Simulation summary

We ran DFT-PBEsol on Rb4GeP4Se12 (space group #29) and found that its formation energy from the elements is -0.5 eV per atom.

When lithium lutetium fluoride (space group #88) is calculated with HSEsol, the mean atomic volume is 11 Å³ per atom.

We ran vdW-DF-cx on ZrSeS (space group #156) and found that its unit-cell parameter a is 3.689 Å and its lattice parameter c is 5.947 Å.

When perovskite potassium magnesium fluoride (space group #221) is calculated with vdW-DF2, the formation energy from the elements is -3.6 eV per atom.